First-principles data

With r²SCAN+U+rVV10, we obtain for CaCo2Mn4O12 (space group P1) a n(Co 3d) per atom summed over filled states of 7.2, a centroid of the occupied Co 3d PDOS (E_VBM = 0) of -2.15 eV, a n(Mn 3d) per atom summed over filled states of 4.8, a centroid of the occupied Mn 3d PDOS (E_VBM = 0) of -4.16 eV, a n(O 2p) per atom summed over filled states of 4.9 and a centroid of the occupied O 2p PDOS (E_VBM = 0) of -3.33 eV.

Calculations on AgPd(IO₃)₃ (space group P1̄, #2) with r2SCAN yield a n(Ag 4d) per atom summed over filled states of 9.9, a centroid of the occupied Ag 4d PDOS (E_VBM = 0) of -1.40 eV, a n(Pd 4d) per atom summed over filled states of 8.5, a centroid of the occupied Pd 4d PDOS (E_VBM = 0) of -1.62 eV, a n(I 5p) per atom summed over filled states of 2.2 and a centroid of the occupied I 5p PDOS (E_VBM = 0) of -6.01 eV.

Calculations on Na2Co(CO3)(SO4) (space group P21) with r²SCAN+U yield a n(O 2p) per atom summed over filled states of 4.9 and a centroid of the occupied O 2p PDOS (E_VBM = 0) of -3.98 eV.

With r2SCAN, we obtain for Ho₇Co₄InGe₁₂ (space group P4/m, #83) a n(Ho 5d) per atom summed over filled states of 2.2, an occupied Ho 5d band center relative to the Fermi level of -2.87 eV, a n(Co 3d) per atom summed over filled states of 8.0, an occupied Co 3d band center relative to the Fermi level of -1.77 eV, a n(In 5s) per atom summed over filled states of 1.0 and an occupied In 5s band center relative to the Fermi level of -6.19 eV.

Calculations on K₃Tl₃ZrO₈ (space group R3̄m, #166) with r2SCAN yield a n(K 3p) per atom summed over filled states of 5.9, a centroid of the occupied K 3p PDOS (E_VBM = 0) of -12.21 eV, a n(Tl 6s) per atom summed over filled states of 0.8, a centroid of the occupied Tl 6s PDOS (E_VBM = 0) of -5.08 eV, a n(Tl 6p) per atom summed over filled states of 0.7 and a centroid of the occupied Tl 6p PDOS (E_VBM = 0) of -2.63 eV.

Calculations on Mn2RuGe (space group F-43m) with r2SCAN yield a n(Mn 3d) per atom summed over filled states of 5.7, an occupied Mn 3d band center relative to the Fermi level of -3.08 eV, a n(Ru 4d) per atom summed over filled states of 7.6, an occupied Ru 4d band center relative to the Fermi level of -2.84 eV, a n(Ge 4s) per atom summed over filled states of 1.4 and an occupied Ge 4s band center relative to the Fermi level of -10.13 eV.

With r2SCAN, we obtain for Ir₂VGa (space group P4/mmm, #123) a n(Ga 4p) per atom summed over filled states of 2.3 and an occupied Ga 4p band center relative to the Fermi level of -5.15 eV.

Calculations on NiAsTe (space group P2₁/c, #14) with r2SCAN yield a n(Te 5s) per atom summed over filled states of 1.9, an occupied Te 5s band center relative to the Fermi level of -12.10 eV, a n(Te 5p) per atom summed over filled states of 4.1 and an occupied Te 5p band center relative to the Fermi level of -4.03 eV.

With r2SCAN, we obtain for MgGa6Sn2 (space group C2/m) a n(Ga 4s) per atom summed over filled states of 1.2, an occupied Ga 4s band center relative to the Fermi level of -5.68 eV, a n(Ga 4p) per atom summed over filled states of 2.0, an occupied Ga 4p band center relative to the Fermi level of -4.01 eV, a n(Sn 5s) per atom summed over filled states of 1.5 and an occupied Sn 5s band center relative to the Fermi level of -6.72 eV.

With r2SCAN, we obtain for Ti₄C (space group R3̄m, #166) a n(Ti 3d) per atom summed over filled states of 2.9, an occupied Ti 3d band center relative to the Fermi level of -1.47 eV, a n(C 2p) per atom summed over filled states of 3.4 and an occupied C 2p band center relative to the Fermi level of -3.47 eV.

With r²SCAN+rVV10, we obtain for Ba₃PbCl₈ (space group I4/mmm, #139) a n(Ba 5p) per atom summed over filled states of 6.0, a centroid of the occupied Ba 5p PDOS (E_VBM = 0) of -10.42 eV, a n(Pb 6s) per atom summed over filled states of 2.0, a centroid of the occupied Pb 6s PDOS (E_VBM = 0) of -5.64 eV, a n(Pb 6p) per atom summed over filled states of 1.2 and a n(Cl 3p) per atom summed over filled states of 5.7.

With r2SCAN, we obtain for Al(TeO₃)F (space group P2₁/c, #14) a n(O 2p) per atom summed over filled states of 5.1, a centroid of the occupied O 2p PDOS (E_VBM = 0) of -2.82 eV, a n(F 2p) per atom summed over filled states of 5.7 and a centroid of the occupied F 2p PDOS (E_VBM = 0) of -4.58 eV.

Calculations on Ba₂GeS₄ (space group P2₁/m, #11) with r²SCAN+rVV10 yield a n(Ba 5p) per atom summed over filled states of 6.0, a centroid of the occupied Ba 5p PDOS (E_VBM = 0) of -11.99 eV, a n(Ge 4s) per atom summed over filled states of 1.2, a centroid of the occupied Ge 4s PDOS (E_VBM = 0) of -9.92 eV, a n(Ge 4p) per atom summed over filled states of 2.3 and a n(S 3p) per atom summed over filled states of 5.0.

With r2SCAN, we obtain for Sc4GeAs3 (space group Pm-3m) a n(Sc 3d) per atom summed over filled states of 1.8, an occupied Sc 3d band center relative to the Fermi level of -1.88 eV, a n(Ge 4s) per atom summed over filled states of 1.5, an occupied Ge 4s band center relative to the Fermi level of -7.89 eV, a n(Ge 4p) per atom summed over filled states of 3.2 and an occupied Ge 4p band center relative to the Fermi level of -1.40 eV.

With r²SCAN+rVV10, we obtain for Li₂PbCeBr₈ (space group P1̄, #2) a n(Pb 6s) per atom summed over filled states of 2.0, a centroid of the occupied Pb 6s PDOS (E_VBM = 0) of -6.35 eV, a n(Pb 6p) per atom summed over filled states of 1.3, a n(Ce 5d) per atom summed over filled states of 2.0, a n(Ce 4f) per atom summed over filled states of 1.0 and a centroid of the occupied Ce 4f PDOS (E_VBM = 0) of -1.18 eV.

Calculations on Y₂ZnIn (space group Fm3̄m, #225) with r2SCAN yield a n(In 5p) per atom summed over filled states of 2.7 and an occupied In 5p band center relative to the Fermi level of -1.93 eV.

Calculations on CaNi₅As₃ (space group Cmcm, #63) with r2SCAN yield a n(Ni 3d) per atom summed over filled states of 8.9, an occupied Ni 3d band center relative to the Fermi level of -2.19 eV, a n(As 4s) per atom summed over filled states of 1.7, an occupied As 4s band center relative to the Fermi level of -12.45 eV, a n(As 4p) per atom summed over filled states of 4.0 and an occupied As 4p band center relative to the Fermi level of -4.80 eV.

Calculations on Pb₂HgO₂IBr (space group Cm, #8) with r²SCAN+rVV10 yield a n(O 2p) per atom summed over filled states of 5.0, a centroid of the occupied O 2p PDOS (E_VBM = 0) of -3.01 eV, a n(I 5p) per atom summed over filled states of 5.4, a centroid of the occupied I 5p PDOS (E_VBM = 0) of -1.49 eV, a n(Br 4p) per atom summed over filled states of 5.5 and a centroid of the occupied Br 4p PDOS (E_VBM = 0) of -1.85 eV.

With r2SCAN, we obtain for Ca₂Pd₃AgSb₄ (space group P4̄m2, #115) a n(Sb 5p) per atom summed over filled states of 3.8 and an occupied Sb 5p band center relative to the Fermi level of -3.33 eV.

Calculations on K2PtBr6 (space group C2/m) with r²SCAN+rVV10 yield a n(K 3p) per atom summed over filled states of 6.0, a centroid of the occupied K 3p PDOS (E_VBM = 0) of -12.12 eV, a n(Pt 5d) per atom summed over filled states of 8.3, a centroid of the occupied Pt 5d PDOS (E_VBM = 0) of -3.30 eV, a n(Br 4p) per atom summed over filled states of 5.4 and a centroid of the occupied Br 4p PDOS (E_VBM = 0) of -1.58 eV.

With r2SCAN, we obtain for Ca2Cu3Zn4Al (space group P-4m2) a n(Cu 3d) per atom summed over filled states of 9.8, an occupied Cu 3d band center relative to the Fermi level of -3.12 eV, a n(Zn 3d) per atom summed over filled states of 10, an occupied Zn 3d band center relative to the Fermi level of -7.46 eV, a n(Al 3p) per atom summed over filled states of 3.3 and an occupied Al 3p band center relative to the Fermi level of -2.67 eV.

Calculations on LaRuIr₂Al₄ (space group R3̄m, #166) with r2SCAN yield a n(La 5d) per atom summed over filled states of 2.2, an occupied La 5d band center relative to the Fermi level of -1.76 eV, a n(La 4f) per atom summed over filled states of 0.1, an occupied La 4f band center relative to the Fermi level of -1.47 eV, a n(Ru 4d) per atom summed over filled states of 7.7 and an occupied Ru 4d band center relative to the Fermi level of -2.45 eV.

Calculations on ScNb₃Sn₂C₂ (space group P3m1, #156) with r2SCAN yield a n(Sn 5p) per atom summed over filled states of 2.7, an occupied Sn 5p band center relative to the Fermi level of -3.48 eV, a n(C 2p) per atom summed over filled states of 3.2 and an occupied C 2p band center relative to the Fermi level of -4.17 eV.

With r²SCAN+rVV10, we obtain for BaZr₂Bi₂ (space group I4/mmm, #139) a n(Bi 6p) per atom summed over filled states of 4.0 and an occupied Bi 6p band center relative to the Fermi level of -2.50 eV.

Calculations on LiCe2AgO2Te2 (space group P-4m2) with r2SCAN yield a n(O 2p) per atom summed over filled states of 4.7, a centroid of the occupied O 2p PDOS (E_VBM = 0) of -4.62 eV, a n(Te 5s) per atom summed over filled states of 1.7, a centroid of the occupied Te 5s PDOS (E_VBM = 0) of -11.75 eV, a n(Te 5p) per atom summed over filled states of 4.9 and a centroid of the occupied Te 5p PDOS (E_VBM = 0) of -3.14 eV.

Calculations on MnAg₄Au₃ (space group C2/m, #12) with r2SCAN yield a n(Mn 3d) per atom summed over filled states of 5.4, an occupied Mn 3d band center relative to the Fermi level of -3.77 eV, a n(Ag 4d) per atom summed over filled states of 9.9, an occupied Ag 4d band center relative to the Fermi level of -4.83 eV, a n(Au 5d) per atom summed over filled states of 9.8 and an occupied Au 5d band center relative to the Fermi level of -4.46 eV.

With r2SCAN, we obtain for La4AgIn (space group P4/mmm) a n(La 5d) per atom summed over filled states of 2.2, an occupied La 5d band center relative to the Fermi level of -1.15 eV, a n(La 4f) per atom summed over filled states of 0.1, an occupied La 4f band center relative to the Fermi level of -0.79 eV, a n(Ag 4d) per atom summed over filled states of 9.7 and an occupied Ag 4d band center relative to the Fermi level of -4.92 eV.

Calculations on Y2Cu3GaAl4 (space group P-4m2) with r2SCAN yield a n(Y 4d) per atom summed over filled states of 2.2, an occupied Y 4d band center relative to the Fermi level of -2.11 eV, a n(Cu 3d) per atom summed over filled states of 9.7, an occupied Cu 3d band center relative to the Fermi level of -3.61 eV, a n(Ga 4s) per atom summed over filled states of 1.0 and an occupied Ga 4s band center relative to the Fermi level of -7.26 eV.

Calculations on LiAcSiO₄ (space group Pnma, #62) with r2SCAN yield a n(Ac 6d) per atom summed over filled states of 1.0, a centroid of the occupied Ac 6d PDOS (E_VBM = 0) of -2.47 eV, a n(Ac 5f) per atom summed over filled states of 0.4, a centroid of the occupied Ac 5f PDOS (E_VBM = 0) of -1.94 eV, a n(Si 3p) per atom summed over filled states of 0.9 and a centroid of the occupied Si 3p PDOS (E_VBM = 0) of -3.47 eV.

With r2SCAN, we obtain for LaCuTa₂O₇Cl (space group P4/mmm, #123) a n(La 5d) per atom summed over filled states of 1.1, a centroid of the occupied La 5d PDOS (E_VBM = 0) of -3.91 eV, a n(La 4f) per atom summed over filled states of 0.2, a centroid of the occupied La 4f PDOS (E_VBM = 0) of -2.81 eV, a n(Cu 3d) per atom summed over filled states of 9.2 and a centroid of the occupied Cu 3d PDOS (E_VBM = 0) of -2.21 eV.

With r2SCAN, we obtain for MnFeIr4Ga2 (space group P4/mmm) a n(Ga 4s) per atom summed over filled states of 1.2, an occupied Ga 4s band center relative to the Fermi level of -8.11 eV, a n(Ga 4p) per atom summed over filled states of 2.5 and an occupied Ga 4p band center relative to the Fermi level of -4.78 eV.

With r2SCAN, we obtain for ThAu2Ge2 (space group I4/mmm) a n(Ge 4s) per atom summed over filled states of 1.4, an occupied Ge 4s band center relative to the Fermi level of -9.69 eV, a n(Ge 4p) per atom summed over filled states of 3.0 and an occupied Ge 4p band center relative to the Fermi level of -4.31 eV.